{"compound": "CaGa2P2", "space_group": "No. 194", "system": "(11-20) surface, film 7.7 angstroms in thickness", "method": "PBE+D3", "ionization potential [eV]": 3.65}
{"compound": "TaNbO5", "space_group": "No. 31", "method": "GGA-PBE", "remark": "doubtful: it includes the strain energy of another functional's geometry", "energy of formation [eV per atom]": -2.75}
{"compound": "MnZn", "space_group": "Pm-3m", "system": "(110) surface, 4.2 Å film", "method": "GGA-PBEsol", "density of states within about 0.2 eV of the Fermi level [states/eV per atom]": 1.390, "spin polarisation near the Fermi level [%]": -68.28, "largest spin moment on one atom [μB]": 3.235}
{"compound": "hcp Tb", "space_group": "P63/mmc", "system": "(0001) surface, 5.6 Å film", "method": "LDA", "remark": "doubtful: it includes the strain energy of another functional's geometry", "surface energy [J/m²]": 1.05}
{"compound": "InGa5Te6", "space_group": "No. 8", "system": "two-dimensional crystal, layer count 2", "method": "r²SCAN+D3(BJ)", "ionization potential [eV]": 5.15}
{"compound": "alpha-stannous sulfide", "space_group": "No. 62", "system": "(010) surface, film 8.1 angstroms in thickness", "method": "LDA", "surface energy [J/m²]": 0.57}
{"compound": "2H-WSSe", "system": "two-dimensional crystal, 1 monolayer", "method": "GLLB-SC", "hole mass (harmonic mean over directions) [m_e]": 0.462}
{"compound": "LuScSiGeO7", "space_group": "No. 1", "method": "GGA-PBEsol", "energy of mixing from LuScSi2O7 and LuScGe2O7 in the C2 structure [meV/atom]": 6.342}